Computed values

TASK gives rutile SnO2 (101) (space group P4_2/mnm, no. 136) (5.3 Å film) an ionisation energy of 7.48 eV. In the lab, SnO2 (P42/mnm) shows an ionisation energy of 7.9 eV (valence band maximum relative to vacuum).
PBEsol predicts that the (11-20) surface of PbMn2O6 (space group P-31m) (7.4 Å film) (remark: not the ground state) has a density of electronic states g(E) within roughly 0.2 eV on either side of the Fermi level of 0.264 states/eV per atom, a spin polarization ratio near the Fermi energy of 35.38 % and a maximum site-projected spin moment of 2.396 μ_B.